Calculated properties

a-InGaZnO (In:Ga:Zn = 3:1:1), In atom (bonded to 4 O; to 5 O without the defect; 2.71 Å from the defect) at an O vacancy (charge 0; the missing O was bonded to 3 In and 1 Ga; nearest metals Ga at 1.6 Å, In at 1.8 Å, In at 2.4 Å, In at 2.7 Å and In at 3.4 Å)
functional: HSE06 on r2SCAN geometries
remark: such values missed their lab check, which had only other elements; a learned potential made the glass
quadrupole coupling C_Q of ¹¹⁵In: 272 MHz

AlN(10-10), with one NH2 on each top Al and one H on each top N, reaction N-H* + N-Hf(NH2)3* → (N)2Hf(NH2)2* + NH3 (condensation; following N-H* + HfCl4 → N-HfCl3* + HCl and then N-HfCl3* + NH3 → N-HfCl2(NH2)* + HCl and then N-HfCl2(NH2)* + NH3 → N-HfCl(NH2)2* + HCl and then N-HfCl(NH2)2* + NH3 → N-Hf(NH2)3* + HCl; the grafted Hf is bonded to one NH and one NH2 of the surface), 0.93 nm² cell
functional: r2SCAN+rVV10
H-N distance at the transition state (a bond that the reaction forms): 1.36 Å
N-H distance at the transition state (a bond that the reaction breaks): 1.28 Å
Hf-N distance at the transition state (a bond that the reaction breaks): 2.18 Å
lower bound on the transition state's imaginary frequency: 1030 cm-1

gas-phase dissociative ionization e⁻ + Pd(allyl)(OH) → Pd(allyl)⁺ + OH + 2 e⁻
functional: CCSD(T)//ωB97X-D3(BJ)
remark: not checked against measurements
thermochemical threshold energy at 0 K: 9.86 eV

subsurface H interstitial in Pt(111), 14.8 H/nm² adlayer (7 per cell), weakest-bound atom placed in its most stable position 2.15 to 4.3 Å beneath the surface, all others adsorbed
functional: rev-vdW-DF2
height of H above the clean surface's top atoms: -2.84 Å
distance from H to the nearest Pt: 1.81 Å
distance from H to the nearest other H of the layer: 3.90 Å
Bader charge of H: -0.02 e

reactant-complex minimum on the gas-phase potential energy surface for the oxidative addition MoCl4 + H2O → MoH(OH)Cl4, spin triplet
functional: r2SCAN-D4//ωB97X-D3(BJ)
remark: not checked against measurements
enthalpy at 298 K relative to the separated reactants: -60.6 kJ/mol

a parallel bilayer of PtS2 on HfS2 in AbC CaB stacking, sites lettered from the bottom, anions in capitals, strained to a common lattice
functional: r2SCAN+rVV10
remark: not checked against measurements
energy relative to AbC AbC stacking: 85.69 meV per unit cell
interlayer spacing between the facing atomic planes: 3.640 Å
electrostatic potential step (vacuum above minus below): 67.0 mV

Y-substituted Pbca Hf0.5Zr0.5O2 (6.25% of cation sites) carrying both compensating (1.56%) and uncompensated (3.12%) vacancies on the O sublattice, no applied stress, one SQS realization with cell contents Hf15Zr15Y2O61
functional: DFT (LDA)
remark: not checked against measurements
theoretical band gap (counting any defect levels): 0.70 eV

electron-attachment-induced cleavage of vapor-phase ZrCl3(OCH2CF3) into neutral ZrCl2(OCH2CF3) and the atomic chlorine anion
functional: PBE0-D3(BJ)//ωB97X-D3(BJ)
remark: not checked against measurements
thermochemical threshold energy at 0 K: 1.41 eV

In-N bond-breaking step in wet etching by aqueous OH⁻ (with InN in alkali modeled as the [In(OH)3-NH2]⁻ cluster), 3 extra explicit H2O, [etchant] = 1 M, hydrolysis pathway
functional: PBE0-D3(BJ)/SMD//B3LYP-D4
remark: this method missed its lab check; continuum solvation is poor at so high a charge; the metal has fewer neighbors than in many solids, so may react far more easily than its film; the metal may hold too few waters; ωB97M-V's barriers on metals are below measured ones
Gibbs energy barrier at 25 °C (largest rise from the reactants or any minimum reached first): 19.7 kJ/mol
log10 of the Eyring rate per bond in s⁻¹ (25 °C, 1 mol/L of etchant): 9.3

corundum-type Ga2O3, interstitial lithium atom, direction-averaged, q = +1, n_def = 1e20 cm⁻³, carrier-phonon scattering not included
functional: PBEsol (partly with r2SCAN force constants) + T-matrix and Boltzmann transport
remark: the same calculation in r2SCAN missed its lab check on dopants that give free carriers; the defect's scattering is probably a little low
reduction of the lattice thermal conductivity at 300 K: 6.5 %
added thermal resistivity at 300 K: 4.6 m K/kW

the reaction cyclo[CCH(O)CH2CH2CCHCH2CH2]* + O* → cyclo[CCH(O)CH2CH2CCHCH2CH]* + OH* on Rh(111)
functional: rev-vdW-DF2
remark: not checked against measurements
reaction energy (each species adsorbed separately): -0.12 eV

interstitial Se inside the layer in free-standing monolayer 2H-WSe2
functional: r2SCAN+rVV10 + spin-orbit coupling
remark: the same atoms are lower as another defect; such values missed their lab check
transition level above valence band (+2/+1): -0.51 eV
transition level below conduction band (+2/+1): 1.93 eV
transition level relative to the vacuum level (+2/+1): -5.60 eV
transition level above valence band (+1/0): 0.35 eV
transition level below conduction band (+1/0): 1.06 eV
transition level relative to the vacuum level (+1/0): -4.74 eV